* NaFeMnO4 (Imma): PBE+U lattice parameter a 6.016 Å, b lattice parameter 6.173 Å, unit-cell parameter c 8.743 Å
* moissanite-6H (SiC), started as P63mc (form 2): GFN1-xTB (tight binding) calculated E_g (direct) 2.961 eV [expt.: SiC (cubic, F-43m): smallest direct gap = 6.0 eV (300 K)]
* ordered Sn₀.₅Si₀.₅O₂ (P2): WC (remark: doubtful: it includes the strain energy of another functional's geometry) E_form -2.04 eV atom⁻¹
* AuIn₈Sb (C222): PBE E_form -0.05 eV atom⁻¹